First-principles data

Within r²SCAN+rVV10 shifted to the HSE06 gap, CsIn₂PuI₆ in P1 is found to have a refractive index at 589 nm at 58° to the c axis of 2.22, an index of refraction at 589 nm along a principal axis tilted 35° from a of 2.27 and a 589 nm refractive index along an indicatrix axis inclined at 36° to b of 2.39.
Th(SO4)2·9H2O in P21/m was studied in r²SCAN+rVV10 shifted to the HSE06 gap, where its refractive index at 589 nm at 17° to the c axis equals 1.53, its index of refraction at 589 nm along a principal axis tilted 27° from a equals 1.55 and its n (E ∥ b, λ = 589 nm) equals 1.55.
C6H4N2O7U in P212121 was studied in r²SCAN+rVV10 shifted to the HSE06 gap, where its index of refraction along a at a wavelength of 589 nm equals 1.66, its n (E ∥ b, λ = 589 nm) equals 1.86 and its refractive index along the c axis at 589 nm equals 1.92.
r-BS in R-3m was studied in r²SCAN+rVV10 shifted to the HSE06 gap, where its ordinary refractive index at 589 nm equals 2.62 and its refractive index along the c axis at 589 nm equals 2.20.
TaAsO₄ in P1̄ was studied in r²SCAN shifted to the HSE06 gap, where its refractive index at 589 nm for light polarized nearly perpendicular to the ab plane equals 2.10, its index of refraction at 589 nm along a principal axis tilted 46° from a equals 2.16 and its 589 nm refractive index along an indicatrix axis inclined at 42° to b equals 2.23.
Within r²SCAN+rVV10 shifted to the HSE06 gap, SrPb2MgCl8 in P2/m is found to have a refractive index at 589 nm at 23° to the c axis of 1.90, an index of refraction at 589 nm along a principal axis tilted 24° from a of 1.91 and a n (E ∥ b, λ = 589 nm) of 1.93.
Within r²SCAN+rVV10 shifted to the HSE06 gap, Al₂Se₂S in C2/m is found to have an index of refraction at 589 nm along a principal axis tilted 11° from a of 2.41, a n (E ∥ b, λ = 589 nm) of 2.50 and a refractive index at 589 nm at 12° to the c axis of 2.57.
Al2C in P63/mmc was studied in r²SCAN shifted to the HSE06 gap, where its ordinary refractive index at 589 nm equals 4.34 and its refractive index along the c axis at 589 nm equals 4.15.
TlHgScBr₆ in P312 was studied in r²SCAN+rVV10 shifted to the HSE06 gap, where its ordinary refractive index at 589 nm equals 2.21 and its refractive index along the c axis at 589 nm equals 2.15.
PbHgI₂ in R3m was studied in r²SCAN shifted to the HSE06 gap + spin-orbit coupling, where its ordinary refractive index at 589 nm equals 3.05 and its refractive index along the c axis at 589 nm equals 3.20.
Within r²SCAN shifted to the HSE06 gap + spin-orbit coupling, Rb2AuNpO6 in I4/mmm is found to have an ordinary refractive index at 589 nm of 3.16 and a refractive index along the c axis at 589 nm of 2.01.
Within r²SCAN+U shifted to the HSE06 gap, LaFeIrO₆ in P312 is found to have an ordinary refractive index at 589 nm of 2.55 and a refractive index along the c axis at 589 nm of 3.33.
Within r²SCAN+rVV10 shifted to the HSE06 gap, C₆H₁₃Cl₂NO in P1̄ is found to have a 589 nm refractive index along an indicatrix axis inclined at 5° to b of 1.60, an index of refraction at 589 nm along a principal axis tilted 28° from a of 1.62 and a refractive index at 589 nm at 35° to the c axis of 1.66.
Within r²SCAN+U shifted to the HSE06 gap, V2F7 in C2/c is found to have a refractive index at 589 nm for light polarized nearly perpendicular to the ab plane of 1.55, an index of refraction at 589 nm along a principal axis tilted 9° from a of 1.62 and a n (E ∥ b, λ = 589 nm) of 1.70.
CsHgF₆ in C2/m was studied in r²SCAN shifted to the HSE06 gap, where its refractive index at 589 nm at 42° to the c axis equals 1.90, its 589 nm refractive index along an indicatrix axis inclined at 45° to b equals 2.12 and its refractive index at 589 nm at 52° to the c axis equals 2.21.
Within r²SCAN shifted to the HSE06 gap, K₂TiH₂F₈ in P2₁/c is found to have a n (E ∥ b, λ = 589 nm) of 1.43, a refractive index at 589 nm at 6° to the c axis of 1.45 and a refractive index at 589 nm for light polarized almost perpendicular to the bc plane of 1.47.
Tb2TiO5 in Pnma was studied in r²SCAN shifted to the HSE06 gap, where its index of refraction along a at a wavelength of 589 nm equals 2.02, its n (E ∥ b, λ = 589 nm) equals 2.00 and its refractive index along the c axis at 589 nm equals 2.02.
Within r²SCAN+U+rVV10 shifted to the HSE06 gap, CsBiMnCl₆ in P312 is found to have an ordinary refractive index at 589 nm of 1.83 and a refractive index along the c axis at 589 nm of 1.79.
Within r²SCAN shifted to the HSE06 gap, tungstic oxide (WO₃) in P4̄2₁m is found to have an ordinary refractive index at 589 nm of 2.39 and a refractive index along the c axis at 589 nm of 2.29. Experimentally, WO3 (P21/c) has a refractive index of 2.5 (single crystal, 298 K, mean of principal indices, modified Chaulnes method).
Within r²SCAN shifted to the HSE06 gap, Ca₂MoO₅ in C2 is found to have a n (E ∥ b, λ = 589 nm) of 1.92, a refractive index at 589 nm for light polarized almost perpendicular to the bc plane of 2.03 and a refractive index at 589 nm at 3° to the c axis of 2.09.
Pb₃Bi₂Se₆ in R3̄m was studied in r²SCAN shifted to the HSE06 gap + spin-orbit coupling, where its ordinary refractive index at 589 nm equals 4.98 and its refractive index along the c axis at 589 nm equals 5.10.
UAm3O7 in Cmcm was studied in r²SCAN+U shifted to the HSE06 gap, where its index of refraction along a at a wavelength of 589 nm equals 2.55, its n (E ∥ b, λ = 589 nm) equals 2.48 and its refractive index along the c axis at 589 nm equals 2.42.
Within r²SCAN shifted to the HSE06 gap, BaSr2RhO6 in P21/c is found to have an index of refraction at 589 nm along a principal axis tilted 9° from a of 3.22, a n (E ∥ b, λ = 589 nm) of 3.11 and a refractive index at 589 nm for light polarized nearly perpendicular to the ab plane of 3.75.
Within r²SCAN+rVV10 shifted to the HSE06 gap, C₃₂H₂₄N₂O₁₄Rh₂ in P1̄ is found to have a refractive index at 589 nm at 31° to the c axis of 1.75, a 589 nm refractive index along an indicatrix axis inclined at 36° to b of 1.77 and an index of refraction at 589 nm along a principal axis tilted 5° from a of 2.11.
Tl₂NdTbS₄ in P2/m was studied in r²SCAN+rVV10 shifted to the HSE06 gap, where its n (E ∥ b, λ = 589 nm) equals 2.75, its index of refraction along a at a wavelength of 589 nm equals 2.75 and its n(589 nm, E ⊥ ab) equals 2.81.
Within r²SCAN shifted to the HSE06 gap, Er3CrS6 in Pnnm is found to have an index of refraction along a at a wavelength of 589 nm of 3.14, a n (E ∥ b, λ = 589 nm) of 3.27 and a refractive index along the c axis at 589 nm of 3.18.
Within r²SCAN+rVV10 shifted to the HSE06 gap, C16H13N3S2 in P21 is found to have a refractive index at 589 nm for light polarized almost perpendicular to the bc plane of 1.71, a n (E ∥ b, λ = 589 nm) of 1.97 and a refractive index at 589 nm at 5° to the c axis of 2.17.
monoclinic lanthanum nickel manganese oxide was studied in r²SCAN+U shifted to the HSE06 gap, where its refractive index at 589 nm for light polarized nearly perpendicular to the ab plane equals 2.50, its n (E ∥ b, λ = 589 nm) equals 2.51 and its index of refraction at 589 nm along a principal axis tilted 6° from a equals 2.54.
gadolinium orthovanadate (GdVO₄) in I4₁/a was studied in r²SCAN shifted to the HSE06 gap, where its ordinary refractive index at 589 nm equals 2.28 and its refractive index along the c axis at 589 nm equals 2.17.
Cs₄AgAuSb₂ in C2/m was studied in r²SCAN+rVV10 shifted to the HSE06 gap, where its n (E ∥ b, λ = 589 nm) equals 2.74, its refractive index at 589 nm at 40° to the c axis equals 3.70 and its index of refraction at 589 nm along a principal axis tilted 40° from a equals 4.30.
Within r²SCAN shifted to the HSE06 gap, Ca₂TaN₃ in Cmc2₁ is found to have an index of refraction along a at a wavelength of 589 nm of 2.36, a n (E ∥ b, λ = 589 nm) of 2.30 and a refractive index along the c axis at 589 nm of 2.30.
C₇H₁₄N₄O₃ in P1̄ was studied in r²SCAN+rVV10 shifted to the HSE06 gap, where its refractive index at 589 nm at 43° to the c axis equals 1.49, its index of refraction at 589 nm along a principal axis tilted 27° from a equals 1.81 and its 589 nm refractive index along an indicatrix axis inclined at 44° to b equals 1.82.